Computed values

- PdGeTe in F-43m: AM05 elastic constant C44 16.66 GPa, Poisson's ratio ν_H in the Hill approximation 0.392, longitudinal sound speed in the polycrystalline material 3.876 km s⁻¹, aggregate shear-wave velocity V_S 1.633 km s⁻¹, Debye characteristic temperature from elastic data 196.6 K
- CaAu2Al intermetallic in P63/mmc, #194: PET-OMat-S (machine-learned potential) elastic constant C44 33.37 GPa, Poisson's ratio ν_H in the Hill approximation 0.261, longitudinal sound speed in the polycrystalline material 3.262 km s⁻¹, aggregate shear-wave velocity V_S 1.856 km s⁻¹, Debye characteristic temperature from elastic data 221.8 K
- magnesium zinc indium oxide MgZn2In2O6 in R3m, #160: MACE-MPA-0 (machine-learned potential) elastic constant C44 46.48 GPa, Poisson's ratio ν_H in the Hill approximation 0.335, longitudinal sound speed in the polycrystalline material 5.741 km s⁻¹, aggregate shear-wave velocity V_S 2.862 km s⁻¹, Debye characteristic temperature from elastic data 404.2 K
- lithium cadmium gallium oxide LiCd2GaO4 in I-42m, #121: MACE-MPA-0 (machine-learned potential) elastic constant C44 45.27 GPa, Poisson's ratio ν_H in the Hill approximation 0.337, longitudinal sound speed in the polycrystalline material 4.654 km s⁻¹, aggregate shear-wave velocity V_S 2.306 km s⁻¹, Debye characteristic temperature from elastic data 318.7 K
- RhSn2 in Fm-3m: DFT-PBEsol elastic constant C44 32.26 GPa, Poisson's ratio ν_H in the Hill approximation 0.365, longitudinal sound speed in the polycrystalline material 4.241 km s⁻¹, aggregate shear-wave velocity V_S 1.957 km s⁻¹, Debye characteristic temperature from elastic data 237.9 K
- In4PAs2Sb in I-4, #82: PET-OMAD-S (machine-learned potential) elastic constant C44 33.01 GPa, Poisson's ratio ν_H in the Hill approximation 0.298, Vickers hardness H_V from an empirical formula 3.724 GPa, longitudinal sound speed in the polycrystalline material 3.959 km s⁻¹, aggregate shear-wave velocity V_S 2.125 km s⁻¹, Debye characteristic temperature from elastic data 230.1 K
- Zn2SCl2 in P-3m1, #164: PET-OMat-S+D3(BJ) (machine-learned potential) elastic constant C44 11.53 GPa, Poisson's ratio ν_H in the Hill approximation 0.274
- cadmium mercury zinc telluride CdHg2Zn2Te5 in I-4m2, #119: Stillinger-Weber (force field) elastic constant C44 19.44 GPa, Poisson's ratio ν_H in the Hill approximation 0.332, longitudinal sound speed in the polycrystalline material 3.216 km s⁻¹, aggregate shear-wave velocity V_S 1.612 km s⁻¹, Debye characteristic temperature from elastic data 170.4 K
- TeSO6 in R-3, #148: PET-MAD-S 1.6 (machine-learned potential) elastic constant C44 224.1 GPa, Poisson's ratio ν_H in the Hill approximation 0.129, longitudinal sound speed in the polycrystalline material 8.129 km s⁻¹, aggregate shear-wave velocity V_S 5.307 km s⁻¹, Debye characteristic temperature from elastic data 818.5 K
- hafnium niobium nitride Hf3NbN4 in P-6m2, #187: MACE-MPA-0 (machine-learned potential) elastic constant C44 147.2 GPa, Poisson's ratio ν_H in the Hill approximation 0.265, longitudinal sound speed in the polycrystalline material 6.366 km s⁻¹, aggregate shear-wave velocity V_S 3.598 km s⁻¹, Debye characteristic temperature from elastic data 529.6 K
- ordered GeS1.75Te0.25 in R3m, #160: hybrid DFT (HSE06) elastic constant C44 23.85 GPa, Poisson's ratio ν_H in the Hill approximation 0.274, longitudinal sound speed in the polycrystalline material 4.685 km s⁻¹, aggregate shear-wave velocity V_S 2.613 km s⁻¹, Debye characteristic temperature from elastic data 315.4 K
- Cu2Al7 in P-31m: PET-OMat-S (machine-learned potential) elastic constant C44 43.96 GPa, Poisson's ratio ν_H in the Hill approximation 0.335, longitudinal sound speed in the polycrystalline material 6.108 km s⁻¹, aggregate shear-wave velocity V_S 3.045 km s⁻¹, Debye characteristic temperature from elastic data 411.4 K